According to BLYP, the (0 1 0) AgLaBaS3 surface in P21/m (8.5 Å film) has a conduction band minimum below the vacuum level of 2.2 eV. According to optB86b-vdW, neutral Mg_Zn in ZnLaMg4 in Pmma (24-atom cell) has an electronic DOS in a window of about ±0.4 eV centered on the Fermi energy of 0.581 states/eV per atom. According to PBEsol, Hf_Cu in stannite-type CdCu2GeTe4 (1 in 8) has a computed electronic gap between occupied and empty levels of 0.000 eV. At the rVV10 level, MoW4S6Te4 in Cm shows a formation energy of -0.5 eV per atom.